gas-phase electron-impact dissociative ionization ZrCl₃(OSiH₃) + e⁻ → SiH₃O⁺ (rearranged) + ZrCl₃ + 2e⁻ | B2GP-PLYP-D3(BJ)//ωB97X-D3(BJ) (remark: not checked against measurements) | thermochemical threshold at 0 K 11.96 eV
TiC(100)-supported Cu_5 cluster (bare support), lowest-energy structure found, unreacted with the surface | r²SCAN+rVV10 (remark: this method missed its lab check) | average adatom–adatom binding energy per atom of the cluster, isolated-adatom reference (positive = attractive) 0.73 eV | ΔE for detaching one adatom to infinite separation on the surface 0.69 eV | formation energy per metal atom (reference: bulk metal) 0.79 eV | average energy per atom needed to remove all atoms of the cluster from the surface to vacuum as free atoms 3.35 eV | fragmentation energy into adsorbed clusters of 3 and 2 atoms 1.09 eV
additional H2O unit in noncrystalline InGaZnO₄ (present as the molecule or as two hydroxyl species), at a site beside a void where it rests at charge 0 as two hydroxyls, with O bonded to Ga at 1.96 Å, Zn at 2.12 Å, In at 2.40 Å, and O bonded to Ga at 1.98 Å, Zn at 1.99 Å, Fermi level at the conduction band minimum, against water vapour | HSE06 (relaxed in HSE06) (remark: a learned potential made the glass; not checked against measurements, and a related check on crystals missed; without dispersion; one site in one model) | defect formation energy E^f[X^q] for q = 0 -0.79 eV
gaseous SnMe3(OMe)⁺, doublet, cation of: methoxotrimethyltin | ωB97X-D3(BJ) | Hirshfeld charge on Sn 0.68 e | charge per CH3 ligand (Hirshfeld) 0.00 e | methoxy group Hirshfeld charge q(OMe) 0.32 e | unpaired spin population on tin from Hirshfeld analysis 0.01 | Hirshfeld spin population of each methyl group bound to the central atom 0.02 | Hirshfeld spin population of the methoxide ligand 0.96
titanium nitride (Fm3̄m), (375) facet, unreconstructed, vicinal to N-ended (111), second lowest-energy edge termination in PBEsol at midway chemical potentials, whose least coordinated atom is N with 2 neighbours, stoichiometric | r²SCAN+rVV10 on rescaled PBEsol geometries (remark: not checked against measurements) | vacuum work function 6.44 eV; vs lab value: TiN (Fm-3m): work function 3.74 eV
gas-phase reaction Si(CH2Ph)(OMe)3 → Si(OMe)3 + CH2Ph | PBE0-D3(BJ) | Si-C bond length to the leaving ligand in the reactant 1.865 angstrom | Wiberg-Mayer bond order to the leaving group (total) 0.78 | reciprocal of the compliance constant of the bond that breaks 286 N/m | Bader charge of the leaving ligand in the reactant -0.70 e | ΔE_elec for dissociation into unrelaxed fragments 408 kJ/mol
corundum (alumina), Hf_Al center, neutral charge state, 1 unpaired electron, defect concentration 1 × 10²⁰ cm⁻³ | HSE06 (partly with r²SCAN force constants) + T-matrix and Boltzmann transport (remark: the same calculation in r2SCAN missed its lab check; leaves out scattering by the defect's spin or reorientation; the force constants are rough) | defect contribution to the mean phonon scattering rate at 2 THz 8.6 ns⁻¹ | defect contribution to the mean phonon scattering rate at 3 THz 430 ns⁻¹ | defect contribution to the mean phonon scattering rate at 4 THz 280 ns⁻¹ | defect contribution to the mean phonon scattering rate at 6 THz 99 ns⁻¹ | defect contribution to the mean phonon scattering rate at 8 THz 110 ns⁻¹ | defect contribution to the mean phonon scattering rate at 12 THz 140 ns⁻¹
the reaction Cu(acac)2* → Cu(CH3C(O)CHC(CH2)O)(acac)* + H* on Al-terminated θ-CuAl2(001) precovered with 1.1 acac per nm², 1.83 nm² cell, acac: acetylacetonate | r²SCAN+rVV10//rev-vdW-DF2 (remark: the same calculation in rev-vdW-DF2 missed its lab check on clean surfaces' barriers) | apparent activation energy relative to the gas-phase reactant -3.83 eV
polar orthorhombic HfO₂ (space group Pca2₁), (011)-oriented layer strained biaxially by +2%, whole-crystal polarization flip by way of the tetragonal polymorph | DFT-r2SCAN (remark: not checked against measurements; the tetragonal structure is distorted) | energy barrier for polarization reversal 70.8 meV per formula unit | P_sp (half the switching charge along c) 45.6 μC cm⁻²
CH₂CNC* → CH₂C* + CN* on Ru(0001) | rev-vdW-DF2 | length of the breaking N-C bond in the transition state 1.83 angstrom | abs(ν_imag) at the TS, rigid slab 474 1/cm | net adsorbate charge at the transition state from Bader analysis -1.01 e | ΔZPE‡ (forward) -0.06 eV
hexagonal lanthanum oxide, La-vacancy-assisted migration of La-site Y, path: the lowest for long-range travel within one plane, charge -3 | DFT-r2SCAN (remark: a rival form or path lies close; an unconfirmed saddle; not checked against measurements) | lowest eigenvalue of the saddle-point elastic dipole tensor relative to the orientation-averaged ground state (positive for lattice expansion) -1.2 eV | middle eigenvalue of ΔP = P_saddle − ⟨P_ground state⟩, with ⟨ ⟩ the average over orientations (positive for lattice expansion) 0.9 eV | highest principal value of the activation elastic dipole tensor (saddle point minus orientation-averaged ground state, positive for expansion) 9.1 eV
gas-phase dissociative electron attachment e⁻ + SiI(NMe2)3 → Si(NMe2)3⁻ + I | PBE0-D3(BJ)//ωB97X-D3(BJ) (remark: not checked against measurements) | thermochemical threshold at 0 K 2.66 eV
Mo-doped SnO₂ (P42/mnm, 2.08% of Sn sites substituted, 5.7×10²⁰ cm⁻³), periodic neutral impurities, r2SCAN lattice of the undoped host, spin-orbit coupling neglected | LAK on r²SCAN geometries (remark: not checked against measurements) | mean energy of the lowest minority-spin Mo d level in the conduction band (above the valence band edge) 4.04 eV | bottom of the lowest minority-spin Mo d level in the conduction band (above the valence band edge) 3.94 eV | top of the lowest minority-spin Mo d level in the conduction band (above the valence band edge) 4.17 eV | filling of the lowest minority-spin Mo d level in the conduction band 0.0 % | share on Mo of the lowest minority-spin Mo d level in the conduction band 74 %
CSL Σ=3 asymmetric tilt boundary in fcc Cu, with (551̄) of one grain facing (117) of the other and a common [11̄0] tilt axis | PBEsol + Landauer transport (remark: the same calculation in r2SCAN missed its lab check) | area-normalized resistance 0.105 fΩ m² | mean electron reflection probability for incidence from the (551̄) grain 12.3 % | mean electron reflection probability for incidence from the (117) grain 9.18 % | G/A (Landauer) 1.024 ×10¹⁵ S/m²
Co (P63/mmc), cleavage through a sheet of Al on Co sites in the (0001) plane, 4.78 Al per nm² or 1 per 4 primitive cells of the plane, neutral cell, cut between atomic planes 1.98 Å apart | DFT-PBEsol (remark: not checked against measurements) | rigid ΔW_sep per Al atom (doped minus pure crystal) -0.43 eV | critical cleavage stress σ_c for rigid separation 34.4 GPa | relative change in maximum cleavage stress compared with the pristine crystal -5.1 %
ZnO (P63mc) with Al on 2.08% of the Zn sites (8.8×10²⁰ cm⁻³), periodic array of neutral dopants, at the undoped r2SCAN lattice, no spin-orbit coupling | LAK on r²SCAN geometries (remark: the same calculation in HSE06 missed its lab check) | theoretical doping-induced band gap change between the host-like band edges 0.004 eV
a-Si₂N₂O with NH₂, OH and NH surface densities of 1.7, 3.4 and 3.4 nm⁻², reaction N-H* + Ge2H6 → N-GeH2(GeH3)* + H2, A = 1.18 nm² per cell | r²SCAN+rVV10 (remark: this method missed its lab check on barriers; its edge-sharing tetrahedra may be unusually reactive; one patch of a glass that a learned potential made; the slab has a lower form) | activation energy E_a referenced to the adsorbed state 1.83 eV | apparent activation energy relative to the separated reactants 1.36 eV
gas-phase reaction HF + SiH3OSiOSiH3 → SiHF(OSiH3)2, second reactant: a molecular model of a twofold Si, which is a silylene; surface modeled: silica | PW6B95-D3(BJ)//ωB97X-D3(BJ) (remark: not checked against measurements) | heat of reaction ΔH at 298 K -295.4 kJ/mol
amorphous 1:3:2 indium-gallium-zinc oxide, O atom (neighbours Ga at 1.85 Å (which has 4 O), Zn at 2.07 Å (5 O), In at 2.09 Å (5 O); 2.71 Å from the defect) at an O vacancy (charge +1; the missing O was bonded to 2 In, 1 Ga and 1 Zn; nearest metals In at 2.1 Å, Zn at 2.2 Å, In at 2.4 Å, Ga at 3.0 Å and Zn at 3.1 Å) | DFT-r2SCAN (remark: not checked against measurements; a learned potential made the glass; this form is never the stable one in HSE06) | ¹⁷O isotropic hyperfine coupling constant -84.0 MHz | ¹⁷O HFC tensor principal value of least magnitude -76.0 MHz | principal ¹⁷O HFCC (middle in magnitude) -76.0 MHz | ¹⁷O hyperfine coupling A_zz (largest-magnitude principal value) -101 MHz
4H-SiC (P63mc) with a substitutional In concentration of 3.0×10²¹/cm³ (6.25% of C lattice sites), periodic neutral impurity centers of 3m symmetry, hexagonal site with a first shell of 4 Si, pristine r2SCAN lattice vectors, non-SOC calculation | DFT-r2SCAN (remark: not checked against measurements; another form is close in energy, and other methods may prefer it) | shift caused by doping in the lowest of the levels split from the top of the valence band -0.303 eV | spectral weight of the lowest sublevel of the split valence band edge 71 % | E_v(doped) − E_v(undoped) for the second-lowest sublevel of the split edge 3.621 eV | share of the valence-band-edge spectral weight in the second-lowest split level 11 %
HfCp(NMe2)3 adsorbed on a free monolayer of MoS2, coverage 0.72 per nm², intact | RPBE-D3//r²SCAN+rVV10 (remark: not checked against measurements) | energy of adsorption, negative when adsorption is favorable -0.84 eV
ZrRuSi (zirconium ruthenium silicide) (P6̄2m), geometry optimized at the r²SCAN level | r²SCAN + spin-orbit coupling + Boltzmann transport with a constant mean free path (remark: not checked against measurements) | three-axis average of the transverse orbital MR at a field-mean free path product of 100 T nm 1.7 % | three-axis average of the transverse orbital MR at a field-mean free path product of 1000 T nm 56 % | longitudinal orbital MR (three-axis average, field × mean free path = 100 T nm) 0.60 % | longitudinal orbital MR (three-axis average, field × mean free path = 1000 T nm) 13 %
Mo(110) with a terrace F density of 3.6 per nm², etch step *MoO2 + *F → MoO2F(g) (the Mo is an adatom, and takes F from the terrace), surface area of 1.12 nm² per cell | r²SCAN+rVV10 | molybdenum-fluorine distance in the transition-state geometry, for the bond that forms 2.56 angstrom | Mo–F separation at the saddle point (shortest of 3 bonds broken in the reaction) 2.14 angstrom | Mo–F separation at the saddle point (longest of 3 bonds broken in the reaction) 3.97 angstrom | lower bound on the magnitude of the transition-state imaginary frequency 91 1/cm
Sc-doped polar orthorhombic Hf₀.₅Zr₀.₅O₂ (Pca2₁) with Sc on 6.25% of cation sites and charge-compensating vacancies on 1.56% of O sites, (111) film, biaxial strain ε = +3%, one quasi-random cation arrangement in a Hf₁₅Zr₁₅Sc₂O₆₃ cell | r²SCAN+rVV10 | V/N_cation 34.60 Å^3 | mean polar shift of the anions from ideal fluorite positions 0.224 angstrom | average in-plane stress (positive = tensile, negative = compressive) 8.3 GPa
gaseous BiH2(CF3) | PBE0-D3(BJ) | electric dipole moment 2.75 D | HOMO level -8.08 eV | theoretical ΔE_HOMO-LUMO 6.88 eV | ZPE correction to the electronic energy 68.3 kJ/mol | S° at T = 298 K 350 J/(mol K) | harmonic vibrational frequency of the most intense IR band 1122 1/cm
initially bare CoSi2(111), ending in a Si-Co-Si trilayer, after adsorbing 8.2 F per nm², reaction F(g) → F(surface), 1.10 nm² cell | r²SCAN+rVV10 (remark: not checked against measurements) | mean energy of reaction for building up this coverage from zero -5.31 eV
amorphous In-Ga-Zn oxide (In:Ga:Zn = 2:1:1), In atom (bonded to 6 O; 2.56 Å from the defect) at an O vacancy (charge +2; the missing O was bonded to 3 In and 1 Zn; nearest metals In at 2.2 Å, In at 2.6 Å, Zn at 2.7 Å, In at 2.7 Å and In at 3.3 Å) | DFT-r2SCAN (remark: not checked against measurements; a learned potential made the glass; includes a lasting rearrangement of the glass; without the cell's charged background, about 0.2 eV higher per unit of positive charge; with the core hole its sign may differ) | initial-state chemical shift of the In 1s binding energy from its mean in the defect-free film 0.76 eV | initial-state indium 1s core-electron binding energy minus that of the same atom without the defect 0.26 eV
gas-phase reaction [InMe2(NEtMe)]2 → 2 InMe2(NEtMe) | a collision-limit estimate on r²SCAN-D4//PBE0-D3(BJ) (remark: not checked against measurements) | log10 of the upper-bound first-order rate constant (s⁻¹) in the high-pressure limit at 200 °C -0.6 | log10 of the upper-bound first-order rate constant (s⁻¹) in the high-pressure limit at 300 °C 3.1 | log10 of the upper-bound first-order rate constant (s⁻¹) in the high-pressure limit at 400 °C 5.7
surface step Al(Me-amd)Cl₂* → AlCl₂* + Me-amd* on the Al/Rh-terminated RhAl(110) surface, Me-amd: N,N'-dimethylacetamidinate | optB88-vdW//rev-vdW-DF2 (remark: the same calculation in rev-vdW-DF2 missed its lab check; the top lies below the separated reactants or products) | activation barrier relative to the adsorbed reactant 0.14 eV | apparent activation energy relative to the gas-phase reactant -1.72 eV
interstitial Ru in amorphous La₂O₃, q = +2, mean over supercells | r²SCAN+rVV10 on r²SCAN geometries (remark: not checked against measurements; a learned potential made the glass; a lower path may be missing; a saddle is unconfirmed; may be too low, as a lower state was found) | overall barrier to travel 10 Å from the most stable position 5.43 eV
2,2,6,6-tetramethyl-3,5-heptanedione (enol) adsorbed on amorphous Si3N4 with 4.3 NH2 and 4.3 NH per nm², molecularly adsorbed at 0.43 per nm² | r²SCAN+rVV10 (remark: one small patch, and a learned potential made the glass; the surface is metastable, as it has a lower form; at best metastable, as a reacted form is lower in r2SCAN+rVV10) | net Bader charge of the adsorbate -0.02 e | ΔE_vac on adsorption -0.23 eV
gaseous RhCp(CO)⁺, doublet, cation of: carbonyl(cyclopentadienyl)rhodium | ωB97X-D3(BJ) | center-to-ligand d_min(Rh–C) 1.966 angstrom | max. central atom-ligand distance d(Rh-C) 2.247 angstrom | C–Rh–Cp bond angle 130 °